Simulation summary

With r2SCAN meta-GGA, we obtain for SnGe2SiO8 [Cmmm] (+0.8% uniaxial strain along [010]) a mean atomic volume of 10 A^3/atom.

With rVV10, we obtain for C4H3N3 [Pc] (remark: doubtful) a directional harmonic mean hole mass ⟨1/mh*⟩⁻¹ of 5.254 m_0.